Calculated properties

## InBi (Pmmn), (010) surface, 14.1 Å film
LDA results
remark: doubtful: it includes the strain energy of another functional's geometry
E_surf: 0.55 J m⁻²

## CrIr3 (Pm-3m), Fe substituting for Ir, 1 in 24
PBEsol+DMFT results
highest long-lived on-site d-electron moment in the paramagnetic (PM) phase: 1.334 μ_B
largest instantaneous d-shell moment m_inst: 2.348 μ_B